| compound | symmetry | functional | conduction-band density-of-states effective mass [mₑ] | N_C (300 K) [cm^-3] | energy distance to the next-lowest conduction band with the same spin orientation [eV] | m*_DOS,h [mₑ] | N_v at 300 K [cm^-3] | splitting between the top valence band and the next same-spin band [eV] |
|---|---|---|---|---|---|---|---|---|
| Na2RhF8 (sodium rhodium fluoride) | C2/m | r2SCAN | 29 | 3.9e+21 | 0.00 | 28 | 3.6e+21 | 0.29 |